When cubic InCoMn2 [F-43m, cubic] (-1.5% isotropic strain within the (111) plane) is calculated with HSE06 hybrid DFT (remark: not the ground state; doubtful; without LO-TO splitting), the ω_max(Γ) is 227 cm⁻¹.

We ran r2SCAN meta-GGA on rhombohedral HfScN2 [R-3m, rhombohedral] (remark: without LO-TO splitting) and found that its ω_max(Γ) is 593 cm⁻¹.

We ran PBE0 on tetragonal TiCu2Ag2Te4 [I-42m, tetragonal] (remark: without LO-TO splitting) and found that its ω_max(Γ) is 278 cm⁻¹.

We ran DFT (PBEsol) on tetragonal LaGe2NbO8 [I-4m2, tetragonal] (remark: without LO-TO splitting) and found that its ω_max(Γ) is 859 cm⁻¹.

We ran r2SCAN meta-GGA on Na7TaO6 [R3] (remark: without LO-TO splitting) and found that its ω_max(Γ) is 680 cm⁻¹.

We ran SevenNet-l3i5 (machine-learned potential) on monoclinic ordered Mg0.25Hg0.75S0.5Te0.5 [Pm, monoclinic] (-0.8% isotropic strain within the (001) plane) (remark: without LO-TO splitting) and found that its ω_max(Γ) is 306 cm⁻¹.

When rhombohedral MnW3Hf2 [R-3m, rhombohedral] (constrained to the Hf2Cr3Mn lattice) is calculated with MACE-MPA-0 (machine-learned potential) (remark: without LO-TO splitting), the ω_max(Γ) is 329 cm⁻¹.

When tetragonal AuCuSc2C [P4/mmm, tetragonal] (under 4 GPa pressure) is calculated with PET-OMat-S (machine-learned potential) (remark: without LO-TO splitting), the ω_max(Γ) is 717 cm⁻¹.

We ran HSE06 hybrid DFT on hexagonal ordered Ca2NCl0.5I0.5 [P-6m2, hexagonal] (remark: without LO-TO splitting) and found that its ω_max(Γ) is 497 cm⁻¹.

We ran PET-OMat-S (machine-learned potential) on CsAgHfF6 [P312] (+6.75% shear strain between [1-100] and [11-20]) (remark: without LO-TO splitting) and found that its ω_max(Γ) is 558 cm⁻¹.

We ran PET-OMAD-S (machine-learned potential) on orthorhombic Zr3B4 [Immm, orthorhombic] (remark: without LO-TO splitting) and found that its ω_max(Γ) is 675 cm⁻¹.

We ran DFT (PBEsol) on orthorhombic Au2KPSe4 [I222, orthorhombic] (under 6 GPa pressure) (remark: without LO-TO splitting) and found that its ω_max(Γ) is 416 cm⁻¹.

When tetragonal Al2ScSi [I4/mmm, tetragonal] is calculated with SevenNet-l3i5 (machine-learned potential) (remark: without LO-TO splitting), the ω_max(Γ) is 332 cm⁻¹.

We ran r2SCAN meta-GGA on CoPdNi2In [P3m1] (remark: without LO-TO splitting) and found that its ω_max(Γ) is 274 cm⁻¹.

When tetragonal TlNa2PS4 [I-42m, tetragonal] is calculated with DFT (PBEsol) (remark: doubtful; without LO-TO splitting), the ω_max(Γ) is 524 cm⁻¹.

We ran DFT (PBEsol) on tetragonal Ga2HfMg [P4/mmm, tetragonal] (remark: without LO-TO splitting) and found that its ω_max(Γ) is 300 cm⁻¹.